Calculated properties

At the DFT-r2SCAN level, KSr2Rh (P-3m1) shows an enthalpy of formation of -0.06 eV atom⁻¹. According to DFT-r2SCAN, Ca2PdH4 (I4/mmm) has an enthalpy of formation of -0.61 eV atom⁻¹. At the DFT-r2SCAN level, wolframite-type GaTaO4 (P2/c) shows an enthalpy of formation of -2.69 eV atom⁻¹. At the DFT-r2SCAN level, Cs4MgC16 (P-3m1) shows an enthalpy of formation of -0.03 eV atom⁻¹. According to DFT-r2SCAN, CaPd3In2 (P6mm) has an enthalpy of formation of -0.71 eV atom⁻¹. At the DFT-r2SCAN level, Ca4CdO5 (P4/nmm) shows an enthalpy of formation of -2.83 eV atom⁻¹. According to DFT-r2SCAN, LiPtH (R-3m) has an enthalpy of formation of -0.47 eV atom⁻¹. According to DFT-r2SCAN, NaScCr2O8 (I-4m2) has an enthalpy of formation of -2.29 eV atom⁻¹.